Simulation summary

Compound; Space group; Method; Result
Y2Ni2Cu; C2/c; r²SCAN; "ω_p 2.81 eV; square root of the mean-square Fermi velocity 2.79 ×10⁵ m/s; product of resistivity and mean free path 19.0 ×10⁻¹⁶ Ω m²; smallest intraband plasma frequency 2.25 eV; ω_p,max 3.58 eV; electrical resistivity times electron mean free path (ρ·λ) for transport along the best axis 12.4 ×10⁻¹⁶ Ω m²"
Sc3HfPt2; Pmc2_1; r²SCAN; "ω_p 2.24 eV; square root of the mean-square Fermi velocity 2.17 ×10⁵ m/s; product of resistivity and mean free path 23.6 ×10⁻¹⁶ Ω m²; smallest intraband plasma frequency 1.86 eV; ω_p,max 2.58 eV; electrical resistivity times electron mean free path (ρ·λ) for transport along the best axis 18.5 ×10⁻¹⁶ Ω m²"
Ta6RhSn; Pm-3; r²SCAN; "ω_p 3.20 eV; square root of the mean-square Fermi velocity 2.72 ×10⁵ m/s; product of resistivity and mean free path 14.7 ×10⁻¹⁶ Ω m²"
Hf4InC2Te; P-6m2; r²SCAN; "ω_p 3.15 eV; square root of the mean-square Fermi velocity 6.32 ×10⁵ m/s; product of resistivity and mean free path 32.5 ×10⁻¹⁶ Ω m²; smallest intraband plasma frequency 1.60 eV; ω_p,max 3.69 eV; electrical resistivity times electron mean free path (ρ·λ) for transport along the best axis 24.1 ×10⁻¹⁶ Ω m²"
Y2GaSi2; P4/mbm; r²SCAN; "ω_p 3.96 eV; square root of the mean-square Fermi velocity 6.26 ×10⁵ m/s; product of resistivity and mean free path 20.4 ×10⁻¹⁶ Ω m²; smallest intraband plasma frequency 3.70 eV; ω_p,max 4.08 eV; electrical resistivity times electron mean free path (ρ·λ) for transport along the best axis 19.7 ×10⁻¹⁶ Ω m²"
Cu3AsS4; I-42m; r²SCAN; "ω_p 0.31 eV; square root of the mean-square Fermi velocity 1.75 ×10⁵ m/s; product of resistivity and mean free path 935 ×10⁻¹⁶ Ω m²; smallest intraband plasma frequency 0.31 eV; ω_p,max 0.32 eV; electrical resistivity times electron mean free path (ρ·λ) for transport along the best axis 924 ×10⁻¹⁶ Ω m²"
Sc4PS2; Cmcm; r²SCAN; "ω_p 2.22 eV; square root of the mean-square Fermi velocity 2.30 ×10⁵ m/s; product of resistivity and mean free path 25.2 ×10⁻¹⁶ Ω m²; smallest intraband plasma frequency 2.09 eV; ω_p,max 2.44 eV; electrical resistivity times electron mean free path (ρ·λ) for transport along the best axis 21.5 ×10⁻¹⁶ Ω m²"
Y3P2Te; P-3m1; r²SCAN; "ω_p 3.37 eV; square root of the mean-square Fermi velocity 6.98 ×10⁵ m/s; product of resistivity and mean free path 30.4 ×10⁻¹⁶ Ω m²; smallest intraband plasma frequency 1.70 eV; ω_p,max 3.95 eV; electrical resistivity times electron mean free path (ρ·λ) for transport along the best axis 22.3 ×10⁻¹⁶ Ω m²"
LaNi5In7; Imm2; r²SCAN; "ω_p 2.59 eV; square root of the mean-square Fermi velocity 3.04 ×10⁵ m/s; product of resistivity and mean free path 25.9 ×10⁻¹⁶ Ω m²; smallest intraband plasma frequency 2.21 eV; ω_p,max 3.17 eV; electrical resistivity times electron mean free path (ρ·λ) for transport along the best axis 19.8 ×10⁻¹⁶ Ω m²"
dhcp Y; P6_3/mmc; r²SCAN; "ω_p 2.38 eV; square root of the mean-square Fermi velocity 2.33 ×10⁵ m/s; product of resistivity and mean free path 21.5 ×10⁻¹⁶ Ω m²; smallest intraband plasma frequency 1.79 eV; ω_p,max 2.63 eV; electrical resistivity times electron mean free path (ρ·λ) for transport along the best axis 18.3 ×10⁻¹⁶ Ω m²"
Y7Rh20B14; Fmmm; r²SCAN; "ω_p 2.58 eV; square root of the mean-square Fermi velocity 3.06 ×10⁵ m/s; product of resistivity and mean free path 24.3 ×10⁻¹⁶ Ω m²; smallest intraband plasma frequency 2.46 eV; ω_p,max 2.77 eV; electrical resistivity times electron mean free path (ρ·λ) for transport along the best axis 22.4 ×10⁻¹⁶ Ω m²"
Sr2CaAl9; R-3m; r²SCAN; "ω_p 4.07 eV; square root of the mean-square Fermi velocity 5.92 ×10⁵ m/s; product of resistivity and mean free path 19.0 ×10⁻¹⁶ Ω m²; smallest intraband plasma frequency 3.81 eV; ω_p,max 4.20 eV; electrical resistivity times electron mean free path (ρ·λ) for transport along the best axis 18.2 ×10⁻¹⁶ Ω m²"
LaCoHf2N4; Cmcm; r²SCAN; "ω_p 2.20 eV; square root of the mean-square Fermi velocity 3.20 ×10⁵ m/s; product of resistivity and mean free path 34.7 ×10⁻¹⁶ Ω m²; smallest intraband plasma frequency 1.92 eV; ω_p,max 2.51 eV; electrical resistivity times electron mean free path (ρ·λ) for transport along the best axis 26.2 ×10⁻¹⁶ Ω m²"
YMgZn11; C2/m; r²SCAN; "ω_p 5.43 eV; square root of the mean-square Fermi velocity 9.72 ×10⁵ m/s; product of resistivity and mean free path 17.1 ×10⁻¹⁶ Ω m²; smallest intraband plasma frequency 4.70 eV; ω_p,max 6.56 eV; electrical resistivity times electron mean free path (ρ·λ) for transport along the best axis 12.3 ×10⁻¹⁶ Ω m²"
Mn2Sb3; R-3c; r²SCAN; "ω_p 1.73 eV; square root of the mean-square Fermi velocity 2.50 ×10⁵ m/s; product of resistivity and mean free path 46.6 ×10⁻¹⁶ Ω m²; smallest intraband plasma frequency 1.71 eV; ω_p,max 1.78 eV; electrical resistivity times electron mean free path (ρ·λ) for transport along the best axis 43.7 ×10⁻¹⁶ Ω m²"
ZrCuGaAl; Pmmm; r²SCAN; "ω_p 4.92 eV; square root of the mean-square Fermi velocity 6.72 ×10⁵ m/s; product of resistivity and mean free path 14.7 ×10⁻¹⁶ Ω m²; smallest intraband plasma frequency 4.54 eV; ω_p,max 5.39 eV; electrical resistivity times electron mean free path (ρ·λ) for transport along the best axis 11.4 ×10⁻¹⁶ Ω m²"